Simulation summary

Crystal  Space group  Theory  Atomic volume [A^3/atom]
orthorhombic AlGaNSb  Pmm2  PBEsol  18